With r2SCAN+rVV10, we obtain for the reaction PH3(g) → PH2* + H* (dissociative adsorption) at the two atoms of one dimer (bare Si and bare Si) on clean Si(001)-(2×1) modelled with a four-dimer supercell (cell cross-section 1.18 nm² parallel to the surface) a zero-point correction to the activation barrier (from the adsorbed state) of -0.10 eV, a zero-point correction to the transition-state energy (relative to the separated reactants) of 0.00 eV, a zero-point correction to the adsorption energy before reaction of 0.10 eV and a zero-point correction to the reaction energy (from the separated reactants to the product) of 0.06 eV.